Calculated properties

[PBE] Ti2HfCN2 in I4/mmm, neutral Hf-on-Ti antisite, 30-atom cell, from the pure elements (remark: doubtful: it includes the strain energy of another functional's geometry): ΔEf = -0.12 eV
[r²SCAN+D3(BJ)] NbW3S7Se in P3m1, neutral S vacancy (site 7 of 7), 36-atom cell, from the pure elements: ΔEf = 2.76 eV